Computed values

| Formula | Case | Functional | Kinetic energy of NH along the surface normal at t = 4.62 fs [eV] | Kinetic energy of NH along the surface normal at t = 10.03 fs [eV] | Kinetic energy of NH along the surface normal at t = 16.78 fs [eV] | Kinetic energy of NH along the surface normal at t = 24.39 fs [eV] | Kinetic energy of NH along the surface normal at t = 35.98 fs [eV] | Kinetic energy of NH along the surface normal at t = 52.7 fs [eV] |
|---|---|---|---|---|---|---|---|---|
| β-Si3N4(0001) with 6.0 Si-H and 6.0 NH per nm² | recoil ejection of NH from the surface, NH with 2 N-Si bonds to the surface given 11.21 eV of translational energy straight out along the normal, its N starting 1.22 Å under the highest atom, single run in a 1.50 nm² cell at 0 K | r2SCAN molecular dynamics | 9.18 | 5.74 | 3.32 | 1.95 | 1.20 | 0.43 |